compound & space group & case & functional & work function [eV] \\
\hline
(10-13) Ga2ZnNiCo2 surface & P-3m1 & - & DFT-r2SCAN & 4.74 \\
(2 0 1) L10 PtNi surface & P4/mmm & - & DFT-r2SCAN & 4.78 \\
Y2Mn3Ni & R-3m & (10-11) surface & DFT-r2SCAN & 2.84 \\
AgSbTe & P2/c & (111) surface & r²SCAN+rVV10 & 4.85 \\
La2Th3 & R-3m & (10-11) surface & r²SCAN+rVV10 & 3.26 \\
(1 0 0) Ir8Rh8Sc6Ge7 surface & Fm-3m & - & DFT-r2SCAN & 4.60 \\
In2BiSb & P2/m & (001) surface & r²SCAN+rVV10 & 4.43 \\
(0 0 1) MnTiH surface & Pmma & - & DFT-r2SCAN & 4.28 \\
(2 0 -3) Ti6NiN7 surface & C2/m & - & DFT-r2SCAN & 3.15 \\
NaNi4O8 & C2/m & (100) surface & DFT-r2SCAN & 5.37 \\
(1 1 0) Pt2CoFe6 surface & I4/mmm & - & DFT-r2SCAN & 4.79 \\
Fe2Ni & Pnma & (210) surface & DFT-r2SCAN & 4.89 \\
(1 0 5) Pd2Fe4Ba3As6 surface & I4/mmm & - & DFT-r2SCAN & 3.42 \\
(0 0 1) NiPo surface & P4/nmm & no spin & r²SCAN+rVV10 & 4.30 \\
MoFe3Al6Si2 & P4/mmm & (111) surface & DFT-r2SCAN & 4.46 \\
(2 2 1) SnNbTi2 surface & P42/mmc & - & DFT-r2SCAN & 3.90 \\
(1 1 1) Ni9Ge surface & P4/m & - & DFT-r2SCAN & 4.45 \\
(0 0 1) PdFe surface & I41/amd & - & DFT-r2SCAN & 4.46 \\
(1 1 0) Rh2Fe2H surface & Cmce & - & DFT-r2SCAN & 4.51 \\
(11-20) Al3Ni2Mn surface & P-3m1 & - & DFT-r2SCAN & 4.67 \\
(1 1 0) Ag2Pm3 surface & P4/mmm & - & DFT-r2SCAN & 3.04 \\
(1 0 1) AlNbRh2 surface & P4/mmm & - & DFT-r2SCAN & 4.28 \\
(1 1 0) AlGaNi surface & F-43m & no spin & DFT-r2SCAN & 4.62 \\
NaFePd6 & Fm-3m & (110) surface & DFT-r2SCAN & 4.06 \\